Simulation summary

the tetragonal Ga2ZrMg (311) surface [P4/mmm] was studied in r2SCAN, where its surface energy equals 1.3 J/m2. Within r2SCAN, benitoite (TiBaSi3O9) is found to have an electronic permittivity by r2SCAN of 3.13. Within r2SCAN+rVV10, orthorhombic Al2InPd3Y3 [Amm2] is found to have an elongation of the equilibrium shape of 1.02, a flatness of the equilibrium shape of 1.004, a share of the equilibrium shape on its main form of face of 34 %, a mean surface energy of the equilibrium shape of 1.48 J/m², a formation energy of a 5 nm particle of -0.660 eV per atom and a sphericity of the equilibrium shape of 0.96. orthorhombic InBiTe [Pnma] was studied in r2SCANh, where its energy of formation equals -0.4 eV/atom. Within r2SCAN, orthorhombic Rh3SmGe2 [Imma] (remark: 4f moments left out) is found to have a net moment of 0.0 μB/atom. Within r2SCAN, the orthorhombic AgPdY (010) surface [Cmcm] is found to have a surface energy of 1.1 J/m2. Within HSE06, Sn2O3 [P21/c] is found to have a calculated least direct gap of 2.73 eV and a calculated band gap with spin-orbit coupling of 2.57 eV. Within r2SCAN, monoclinic AuLa3Si3 [C2/m] is found to have an energy of formation of -0.9 eV/atom. rhombohedral VIn3O6 [R-3] was studied in HSE06, where its calculated band gap equals 1.7 eV. orthorhombic CuSbTe [Pnma] was studied in r2SCAN, where its density equals 6.09 g/cm³, its energy above competing phases equals -8 meV/atom, its cohesive energy equals 2.98 eV/atom and its states at Fermi level equals 0.03 per eV per atom. SrSeO3 [P21/m] was studied in a search for surface states (r2SCAN) (remark: may differ on a face or cut of like energy), where its calculated semilocal surface band gap equals 4.27 eV. Within RPBE, the rhombohedral V3N2 (11-23) surface [R-3c] is found to have an adsorption energy of H by RPBE of -0.59 eV. Within r2SCAN, the (100) surface of Fe13Ga3 [Pm-3m] (remark: on the Fe side of (100), next to Fe) is found to have a barrier to splitting gaseous N2 in r2SCAN of 0.54 eV, a barrier to splitting adsorbed N2 in r2SCAN of 1.42 eV, a transition-state energy for splitting N2 in r2SCAN of 0.541 eV and an energy of N2's fragments side by side in r2SCAN of -2.17 eV. wollastonite-type CaGeO3 was studied in TASK, where its calculated excess of the least direct gap over the band gap in TASK equals 0.12 eV. the tetragonal Co2Fe (110) surface [I4/mmm] (slab: large) was studied in RPBE, where its adsorption energy of COOH by RPBE equals -0.78 eV, its adsorption energy of HCOO by RPBE equals -1.23 eV and its adsorption energy of COOH less that of HCOO by RPBE equals 0.452 eV. Within r2SCAN+rVV10, tetragonal Sn4Au5 [I4/m] is found to have an energy of formation of 0.0 eV/atom.